At the BEEF-vdW level, Cr$_{3}$WCu$_{4}$Al$_{4}$ intermetallic in I4mm shows a computed VBM–CBM gap of 0.00 eV.
According to r2SCAN+D3(BJ), PGaSO$_{6}$ in P312 has a softest optical mode frequency at q = 0 (negative if unstable) of -428.9 cm^-1.
According to r2SCAN+rVV10, lead niobium oxide (Pb$_{2}$Nb$_{2}$O$_{7}$) in Cmc2$_{1}$ has a m$_{e}$* of 1.22 mₑ.
According to r²SCAN, InBN$_{2}$ in P$\bar{4}$m2 (+3% uniaxial strain along [001], other dimensions held) has a computed minimum direct energy gap of 0.846 eV.
At the WC level, ScRh$_{3}$ intermetallic in Pm$\bar{3}$m shows a DOS within ~0.2 eV of E$_{F}$ of 0.930 states/eV per atom and an average electron speed at the Fermi level of 3.952 10⁵ m/s.
At the DD-r2SCANH level, Al$_{2}$SSe$_{2}$ in Cc shows a computed VBM–CBM gap of 4.43 eV.
According to r²SCAN, BaAlGaB2O7 in R3 has a mean electronic dielectric constant ε$_{∞}$ of 2.479, a n$_{avg}$ (long-wavelength limit, mean over directions) of 1.575 and a birefringence n$_{∥}$ − n$_{⊥}$ relative to the optic axis of -0.065.
At the r2SCAN+D3(BJ) level, Rb$_{2}$CdF$_{2}$Br$_{2}$ in I4/mmm (on the lattice of Rb2CdF2Cl2) (remark: without LO-TO splitting) shows a highest optical phonon frequency at Γ of 332 cm^-1.